* AgNiPuO6 (P-31c): r2SCAN+U number of electrons in occupied 5f states per Pu atom 4.7, band center ε_5f − EF of occupied Pu states -2.45 eV, number of electrons in occupied 2p states per O atom 4.6, band center ε_2p − EF of occupied O states -3.14 eV
* Pd12InSb3 (P4/mmm): r²SCAN number of electrons in occupied 4d states per Pd atom 9.4, band center ε_4d − EF of occupied Pd states -3.08 eV, number of electrons in occupied 5s states per In atom 1.2, band center ε_5s − EF of occupied In states -6.10 eV, number of electrons in occupied 5p states per In atom 1.9, band center ε_5p − EF of occupied In states -3.97 eV
* SrPuRuO6 (P-31c, trigonal): r2SCAN+U number of electrons in occupied 2p states per O atom 4.8, occupied O 2p band centre relative to the VBM -2.78 eV
* GeH3SBr3 (Pc, monoclinic): r2SCAN+rVV10 number of electrons in occupied 4s states per Ge atom 1.9, occupied Ge 4s band centre relative to the VBM -6.97 eV, number of electrons in occupied 4p states per Ge atom 1.8, number of electrons in occupied 1s states per H atom 0.6, occupied H 1s band centre relative to the VBM -7.96 eV, number of electrons in occupied 3p states per S atom 4.0